{"formula": "BiSbTe3", "sg": "R3m", "case": "sheet, 2 layers", "xc": "PBE+D3(BJ)", "cleaving energy [J m-2]": 0.47}
{"formula": "HfTe2", "sg": "P-3m1", "case": "sheet, 2 layers", "xc": "LDA", "cleaving energy [J m-2]": 0.36}
{"formula": "MoTe2", "sg": "P21/m", "case": "nanosheet, 2-layer", "xc": "PBE+D3(BJ)", "cleaving energy [J m-2]": 0.61}
{"formula": "Ga4TeSe3", "sg": "P2/m", "case": "sheet, 1 layer", "xc": "SevenNet-0+D3(BJ) (machine-learned potential)", "cleaving energy [J m-2]": 0.31}
{"formula": "1T-TaS2", "case": "nanosheet, 2-layer", "xc": "PBE+D3(BJ)", "cleaving energy [J m-2]": 0.61}
{"formula": "1T-TiSe2", "sg": "P-3m1", "case": "nanosheet, 2-layer", "xc": "optB88-vdW", "cleaving energy [J m-2]": 0.43}
{"formula": "BP", "sg": "P63/mmc", "case": "sheet, 2 layers", "xc": "rev-vdW-DF2", "cleaving energy [J m-2]": 0.37}
{"formula": "NbS2Cl2", "sg": "C2/m", "case": "nanosheet, 2-layer", "xc": "rev-vdW-DF2", "cleaving energy [J m-2]": 0.28}
{"formula": "O1-NiO2", "sg": "P-3m1", "case": "sheet, 2 layers", "xc": "rev-vdW-DF2", "cleaving energy [J m-2]": 0.31}
{"formula": "Sb2S3", "sg": "C2/m", "case": "sheet, 2 layers", "xc": "PBE+D3(BJ)", "cleaving energy [J m-2]": 0.31}
{"formula": "Sb2STe2", "sg": "R3m", "case": "nanosheet, 1 layer thick", "xc": "PET-OMAD-S+D3(BJ) (machine-learned potential)", "cleaving energy [J m-2]": 0.77}
{"formula": "WSeS", "sg": "C2/m", "case": "sheet, 2 layers", "xc": "r2SCAN+D3(BJ)-ATM", "cleaving energy [J m-2]": 0.32}
{"formula": "Sb2Te3", "sg": "R-3m", "case": "nanosheet, 3-layer", "xc": "PET-MAD-S 1.6+D3(BJ) (machine-learned potential)", "cleaving energy [J m-2]": 0.37}
{"formula": "NbWS3Se", "sg": "C2/m", "case": "nanosheet, 2-layer", "xc": "PBE+D3(BJ)", "cleaving energy [J m-2]": 0.61}
{"formula": "3R graphite (C)", "case": "nanosheet, 4-layer", "xc": "LDA (VWN)", "remark": "doubtful: it includes the strain energy of another functional's geometry", "cleaving energy [J m-2]": 0.16}
{"formula": "1T-HfSe2", "sg": "P-3m1", "case": "sheet, 1 layer", "xc": "optB88-vdW", "cleaving energy [J m-2]": 0.39}
{"formula": "AgP2BiSe6", "sg": "R-3", "case": "sheet, 4 layers", "xc": "PET-MAD-S 1.6+D3(BJ) (machine-learned potential)", "cleaving energy [J m-2]": 0.32}
{"formula": "Nb2SeS3Br4", "sg": "Cm", "case": "sheet, 1 layer", "xc": "PBE+D3(BJ)", "cleaving energy [J m-2]": 0.28}
{"formula": "MoReS4", "sg": "C2/m", "case": "sheet, 2 layers", "xc": "PBE+D3(BJ)", "cleaving energy [J m-2]": 0.60}
{"formula": "NbSeSBr2", "sg": "P-1", "case": "nanosheet, 2-layer", "xc": "PET-OMat-S+D3(BJ) (machine-learned potential)", "cleaving energy [J m-2]": 0.30}
{"formula": "Bi5SbSeTe8", "sg": "Cm", "case": "nanosheet, 1 layer thick", "xc": "PET-OMat-S+D3(BJ) (machine-learned potential)", "cleaving energy [J m-2]": 0.40}
{"formula": "monoclinic InSe", "sg": "C2/m", "case": "nanosheet, 1 layer thick", "xc": "SevenNet-l3i5+D3(BJ) (machine-learned potential)", "cleaving energy [J m-2]": 0.43}
{"formula": "Cu2WP2Cl2", "sg": "Fmm2", "case": "nanosheet, 1 layer thick", "xc": "SevenNet-0+D3(BJ) (machine-learned potential)", "cleaving energy [J m-2]": 0.44}
{"formula": "r-BN", "sg": "R3m", "case": "nanosheet, 3-layer", "xc": "LDA", "cleaving energy [J m-2]": 0.16}